Simulation summary

A Se dopant on an O site (Se_O) in alpha-Al2O3 (R-3c, No. 167) (charge +1, spin 1/2, about C2 symmetry, nucleus: Se with 4 Al at 2.18 to 2.33 Å, part of the defect and with the most spin) was studied in HSE06 (remark: this charge is never the stable one), where its Voronoi spin population of the atom equals 0.608 electrons, its integrated s spin density inside the atomic PAW sphere equals 0.010 electrons, its site-projected net spin of p character (PAW sphere) equals 0.460 electrons and its d contribution to the site's PAW-sphere spin magnetisation equals 0.002 electrons.
an O vacancy near the interface of SiO2 on Si(111) (5.3 Å into the amorphous SiO2 from interface 1, at a site bonded to 2 Si, Fermi level at the VBM of Si, against O2 molecules) was studied in r2SCAN (remark: one site in one model; not checked against measurements), where its E^f (q = 0) equals 5.78 eV.